Within r2SCAN, La2MnCuN (P4/mmm) is found to have a plasma frequency of 3.08 eV, a rms Fermi velocity of 3.15 ×10⁵ m/s, a resistivity times mean free path of 17.6 ×10⁻¹⁶ Ω m², a lowest plasma frequency of 2.85 eV, a highest plasma frequency of 3.19 eV and a resistivity times mean free path along best axis of 16.0 ×10⁻¹⁶ Ω m². PuIn2Ba3O9 (P-3m1, No. 164) was studied in r²SCAN+U, where its formation energy equals -2.69 eV/atom. Within r²SCAN shifted to the HSE06 gap, lead sesquioxide (Pb2O3) (R-3c, No. 167) is found to have a refractive index at long wavelengths of 2.63, an electronic permittivity of 6.92, a refractive index at 589 nm of 3.56, a birefringence at long wavelengths of 0.154, a birefringence at 589 nm of 0.812 and an onset of direct absorption at 1 per μm of 1.97 eV. Within r2SCAN, NiIr2Ga3 (P-3m1) is found to have a nearest neighbours (Ni–Ga) of 2.50 Å and a nearest neighbours (Ir–Ga) of 2.54 Å. C9H16B9NO (P-1, No. 2) was studied in r²SCAN+rVV10, where its formation energy equals -0.15 eV/atom. CuPdMgLa (R3m, No. 160) was studied in r2SCAN, where its resistivity times mean free path along worst axis equals 27.0 ×10⁻¹⁶ Ω m². AgPd3Y4 (Pmm2, No. 25) was studied in r2SCAN, where its unscreened plasma energy of free electrons equals 4.16 eV, its least unscreened plasma energy over polarisations equals 3.10 eV, its lowest plasmon equals 11.72 eV, its plasmonic quality −ε1/ε2 at 633 nm equals 0.26, its sunlight absorbed by an opaque piece equals 41 % and its daylight through a 10 nm film equals 34 %. Al4Fe5V (P4/mmm, No. 123) was studied in r2SCAN, where its field gradient Vzz (V) equals 2.38 ×10²¹ V/m², its field gradient's asymmetry (V) equals 0.00, its quadrupole coupling size (V) equals 2.99 MHz and its highest NQR line (V) equals 0.642 MHz. Within r2SCAN, PtMoNb14 (P4/mmm, No. 123) is found to have an elastic constant (C11) of 301 GPa, an elastic constant (C12) of 137 GPa, an elastic constant (C13) of 137 GPa, an elastic constant (C33) of 296 GPa, an elastic constant (C44) of 49.6 GPa and an elastic constant (C66) of 43.1 GPa. Within r2SCAN, Zr5Mn4Zn (P4/mmm) is found to have an electrons per atom (filled shells, Zr 4d) of 3.4, a band centre from the Fermi level (filled shells, Zr 4d) of -1.64 eV, an electrons per atom (filled shells, Mn 3d) of 5.6, a band centre from the Fermi level (filled shells, Mn 3d) of -2.62 eV, an electrons per atom (filled shells, Zn 3d) of 9.9 and a band centre from the Fermi level (filled shells, Zn 3d) of -7.14 eV. Ca3CdBr6Cl2 (C2/m) was studied in HSE06, where its calculated least direct gap equals 4.50 eV and its calculated band gap with spin-orbit coupling equals 4.42 eV. BaAu2GaSi (P4/nmm) was studied in r2SCAN, where its reflectance (450 nm) equals 46 %, its reflectance (550 nm) equals 60 %, its reflectance (633 nm) equals 60 % and its reflectance (650 nm) equals 59 %.